First-principles data

DFT-r2SCAN predicts that Hf5TaN6 in C2/m has a R(450 nm) of 81 %, a R(550 nm) of 88 %, a R(633 nm) of 90 % and a R(650 nm) of 91 %.
DFT-r2SCAN gives Ba2Nb5O9 in P4/mmm a R(450 nm) of 22 %, a R(550 nm) of 32 %, a R(633 nm) of 34 % and a R(650 nm) of 33 %.
DFT-r2SCAN gives Sr3Cu4Sb4 in Immm a R(450 nm) of 49 %, a R(550 nm) of 47 %, a R(633 nm) of 45 % and a R(650 nm) of 44 %.
DFT-r2SCAN predicts that Zr2Pd4Pt in C2/m has a R(450 nm) of 49 %, a R(550 nm) of 47 %, a R(633 nm) of 47 % and a R(650 nm) of 48 %.
DFT-r2SCAN predicts that Dy4Ni2InGe4 in C2/m has a R(450 nm) of 47 %, a R(550 nm) of 50 %, a R(633 nm) of 51 % and a R(650 nm) of 51 %.
DFT-r2SCAN predicts that AuGe in Fddd has a R(450 nm) of 77 %, a R(550 nm) of 78 %, a R(633 nm) of 78 % and a R(650 nm) of 79 %.
DFT-r2SCAN predicts that Ca3Cu2Zn2Si4 in Immm has a R(450 nm) of 44 %, a R(550 nm) of 47 %, a R(633 nm) of 44 % and a R(650 nm) of 43 %.
DFT-r2SCAN gives Ba2MgGa3Ge4 in P-4m2 a R(450 nm) of 56 %, a R(550 nm) of 52 %, a R(633 nm) of 50 % and a R(650 nm) of 49 %.
DFT-r2SCAN predicts that SrPt2InSi in P4/nmm has a R(450 nm) of 55 %, a R(550 nm) of 56 %, a R(633 nm) of 62 % and a R(650 nm) of 63 %.
DFT-r2SCAN gives LaRuIrGa2 in I-4m2 a R(450 nm) of 44 %, a R(550 nm) of 53 %, a R(633 nm) of 54 % and a R(650 nm) of 54 %.
DFT-r2SCAN predicts that Mg8Pt2In in C2/m has a R(450 nm) of 69 %, a R(550 nm) of 75 %, a R(633 nm) of 76 % and a R(650 nm) of 75 %.
DFT-r2SCAN gives Mn2CoB2 in Cmmm a R(450 nm) of 47 %, a R(550 nm) of 51 %, a R(633 nm) of 53 % and a R(650 nm) of 54 %.
DFT-r2SCAN gives YGaSn2 in P4/mmm a R(450 nm) of 70 %, a R(550 nm) of 73 %, a R(633 nm) of 73 % and a R(650 nm) of 74 %.
DFT-r2SCAN gives Ca2Pd3Au in R-3m a R(450 nm) of 52 %, a R(550 nm) of 57 %, a R(633 nm) of 62 % and a R(650 nm) of 62 %.
DFT-r2SCAN gives Y2Ni2Ir5 in R-3m a R(450 nm) of 62 %, a R(550 nm) of 63 %, a R(633 nm) of 66 % and a R(650 nm) of 66 %.
DFT-r2SCAN predicts that Zr2As in I4/mmm has a R(450 nm) of 47 %, a R(550 nm) of 53 %, a R(633 nm) of 59 % and a R(650 nm) of 60 %.